DFT results

Calculations on BaBi<sub>2</sub>O<sub>4</sub> (C2/m, #12) with HSE06 yield a formation energy of -1.67 eV atom⁻¹.
Calculations on Cu<sub>27</sub>Se<sub>20</sub> (P-4, #81) with r2SCAN+rVV10 yield a formation energy of -0.17 eV atom⁻¹.